{"compound": "SiNCl", "space_group": "Pmmn", "method": "r2SCAN+D4", "formation energy per atom [eV atom⁻¹]": -1.14}